First-principles data

According to hybrid DFT (HSE06), NaLiV<sub>2</sub>Se<sub>3</sub>S in C2/m has a mixing enthalpy with respect to P-3m1 NaLiV<sub>2</sub>S<sub>4</sub> and P-3m1 NaLiV<sub>2</sub>Se<sub>4</sub> of 8.773 meV per atom.